The (2-10) surface of In5SnSb3Te (P1) was studied in r2SCAN+rVV10, where its surface energy equals 0.54 J/m².